Computed values

VPt (P4/mmm), (110) surface, 17.0 Å film / r2SCAN meta-GGA / WF: 4.8 eV
RhNb2 (I4/mcm, no. 140), (101) slab, 10.0 Å slab / r2SCAN+SOC / WF: 4.3 eV